We ran r2SCANh on Sc2InAlN4 [Pmmm] and found that its calculated largest eigenvalue gap in the neighborhood of the Fermi level is 1.962 eV and its calculated E$_{LUMO}$ − E$_{HOMO}$ is 1.962 eV.
We ran PBEsol on NiPdV(110) [Imm2, orthorhombic] (10.8 Å thin film) (remark: doubtful: it includes the strain energy of another functional's geometry) and found that its γ$_{surf}$ is 2.44 J m-2.
We ran rigid-ion Morse (force field) on Mg3ZnSi2O8 [P-3m1] and found that its B$_{0}$ is 113 GPa.
We ran r2SCAN+rVV10 on Hf$_{4}$SSe$_{6}$Te [P3m1, trigonal] and found that its G$_{VRH}$ is 23.01 GPa, its Hill-averaged Young's modulus is 55.84 GPa and its ν$_{VRH}$ is 0.213.
When In$_{3}$PSb$_{2}$ [P3m1, trigonal] is calculated with PBEsol, the formation energy is -0.07 eV atom⁻¹.
We ran HSE06 on the (010) surface of HfZrS4 [P21/m] (7.5 Å film) and found that its ionization potential is 6.00 eV.
When HfTiN2 [P4/nmm] is calculated with PET-OMAD-S (machine-learned potential) (remark: without LO-TO splitting), the highest phonon wavenumber at q = 0 (without LO–TO splitting) is 625 cm-1.
We ran PBE on CoFe [C2/m, monoclinic] and found that its minimum nearest-neighbour distance is 2.446 Å.
We ran r2SCAN on magnesium-site manganese in Br$_{6}$Mg$_{2}$V [P$\bar{3}$1m, trigonal] (on 1 of 6 sublattice sites) (remark: doubtful: it includes the strain energy of another functional's geometry) and found that its energy of substitution is 1.40 eV.
We ran PBEsol on boron-site chlorine (site 1 of 2) in B$_{2}$NbTa [Amm2, orthorhombic] (Cl doping level: 12.5%) and found that its average DOS within approximately ±0.4 eV of the Fermi level is 0.389 states/eV per atom.
When Ge$_{3}$Se$_{4}$Sn [Pm, monoclinic] is calculated with rev-vdW-DF2, the cell volume per atom is 24.4 Å^3/atom.
We ran GW (G0W0 from PBE) on AlInO$_{3}$ [R32, rhombohedral] and found that its calculated electronic band gap is 4.26 eV.
We ran PBE on a neutral hafnium antisite on the silicon site (site 2 of 2) in Hf$_{2}$O$_{16}$Si$_{4}$SnZr [Immm, orthorhombic] (24 atoms/cell) and found that its avg. 1NN radial relaxation around the defect (+ outward, − inward) is 0.203 Å and its greatest distance moved by any host atom is 0.362 Å.
When AgCo [P6$_{3}$/mmc, hexagonal] is calculated with PBEsol, the minimum optical phonon frequency ω$_{min}$ at the Γ point (imaginary modes negative) is 61.40 cm-1.
When Al$_{5}$As$_{2}$P$_{3}$ [Imm2, orthorhombic] is calculated with PBEsol, the lattice constant a is 3.929 Å, the unit-cell edge length b is 19.63 Å, the c-axis length is 5.550 Å, the theoretical density is 2.930 g cm⁻³, the nearest-neighbor distance averaged over all atoms is 2.387 Å and the average bond length from P to its 4 closest atoms is 2.378 Å.
We ran PBE on the (110) face of Cr$_{3}$Si (trichromium silicide) [Fm$\bar{3}$m, cubic] (6.0 Å thin film) (remark: doubtful: it includes the strain energy of another functional's geometry) and found that its γ$_{surf}$ is 2.40 J m-2.